First-principles data

PdTe2Se3 (Pm); v2-sregTM; density of states N(E) averaged over approximately EF ± 0.4 eV: 0.366 states/eV per atom